First-principles data

| Compound | Symmetry | System | Functional | Remark | Result |
|---|---|---|---|---|---|
| monoclinic Ag3Cu3Sn2 | #6 | -2% biaxial strain parallel to (100) | MACE-MPA-0 (machine-learned potential) | - | ΔE vs. the undeformed cell 3.713 meV per atom; average in-plane normal stress (+ tensile, − compressive) -1.714 GPa |
| Na4CuO3 | Cc | - | DFT-PBEsol | - | largest local spin magnetic moment μ_spin 0.451 Bohr magnetons |
| rhombohedral Ru2IrNiSi8 | #160 | - | DFT (r2SCAN) | - | formation energy from the elements -0.36 eV/atom |
| tetragonal BaWGe | #129 | - | DFT (LDA) | doubtful: it includes the strain energy of another functional's geometry | formation energy from the elements -0.13 eV/atom |
| orthorhombic Al3P2As | #44 | ε = +2% along [001], all other strain components zero | PET-OMAD-S (machine-learned potential) | - | ΔE vs. the undeformed cell 2.970 meV per atom; uniaxial stress (tension positive) 2.230 GPa |
| rhombohedral Ta6NbC7 | #166 | 12 GPa | DFT (r2SCAN) | - | unit-cell parameter a 3.126 angstrom; cell length c 53.59 angstrom; mass per unit volume 13.87 g cm⁻³; mean nearest-neighbour (NN) spacing 2.207 angstrom; smallest first-neighbour distance of carbon 2.198 angstrom; largest C–ligand distance in the first coordination shell 2.221 angstrom |
| Ti4Nb4Si5Ge3 | Pm | +1.5% uniaxial strain along [100] | PET-OMat-S (machine-learned potential) | - | average volume per atom 16.1 Å3/atom |
| tetragonal Sr2HgCrS4 | #123 | - | DFT-PBEsol | - | hole eff. mass (directional harmonic avg.) 0.146 mₑ; largest local spin magnetic moment μ_spin 2.800 Bohr magnetons |